Ta-decorated Σ5 (210)[001] symmetric tilt GB in face-centred cubic Cu, Cu-site substitution, solute areal density 3.5 nm⁻²; PBEsol + Landauer transport (remark: the same calculation in r2SCAN missed its lab check on pure metals' clean boundaries; may not be converged); increase in resistance-area product over the clean boundary 0.536 fΩ m²; area-normalized resistance 0.675 fΩ m²; mean probability of electron backscattering at the interface 43.9 %; area-normalised Landauer conductance, G/A 0.6506 ×10¹⁵ S/m²